Calculated properties

crystal  space group  case  method  result
K2NiF4-type SRO214  -  chlorine-on-oxygen substitution (next to 2 Ru), doped with 5% chlorine  HSE06  density of states within about 0.4 eV of the Fermi level 0.158 states/eV per atom
W-Mo-Rh-Co compound WMoRh2Co4  Amm2, no. 38  -  r2SCAN  density of states within about 0.4 eV of the Fermi level 0.636 states/eV per atom; spin polarisation near the Fermi level -4.20 %; largest spin moment on one atom 1.269 μB
Fe-Co-Ni compound FeCoNi2  Pm, no. 6  -  r2SCAN+rVV10  density of states within about 0.4 eV of the Fermi level 0.809 states/eV per atom; spin polarisation near the Fermi level -63.46 %; largest spin moment on one atom 3.001 μB
SrAg2Al5  Immm  -  HISS  density of states within about 0.4 eV of the Fermi level 0.242 states/eV per atom